Computed values

crystal & space group & method & result \\
\hline
AgPb5Br12 & C2/m & r2SCAN+rVV10 & largest spin moment within a sphere 0.31 μB \\
Y5TiP6 & C2/m & r2SCAN & elastic constant (C44) 81.5 GPa; elastic constant (C55) 80.9 GPa; elastic constant (C66) 66.5 GPa; elastic constant (C15) -20.2 GPa; elastic constant (C25) 19.8 GPa; elastic constant (C35) -0.4 GPa \\
YbFe4Sb12 & Im-3 & r2SCAN & states at the Fermi level 0.33 per eV per atom \\
FeNi5As & P4/mmm & r2SCAN & formation energy -0.1 eV per atom \\
BiInRuO6 & P-31c & r2SCAN & formation energy -1.2 eV per atom \\
La8As3Se5 & R-3m & r2SCAN+rVV10 & resistivity times mean free path along worst axis 21.3 ×10⁻¹⁶ Ω m² \\
Ti2Pt9Zn & P4/mmm & r2SCAN & absorption of a small sphere in water (400 to 700 nm) 7.3 μm²/μm³; absorption of a small sphere in water (700 to 1350 nm) 2.7 μm²/μm³ \\
barium tritelluride & Pmma & r2SCAN+rVV10 & reflectance (450 nm) 36 %; reflectance (550 nm) 37 %; reflectance (633 nm) 39 %; reflectance (650 nm) 41 % \\